Q: What does AM05 give for a neutral O vacancy in K2MoO2S2 (C2/c) (28-atom cell)?
A: The computed widest gap near the Fermi level is 0.660 eV and the computed gap between filled and empty levels is 0.660 eV.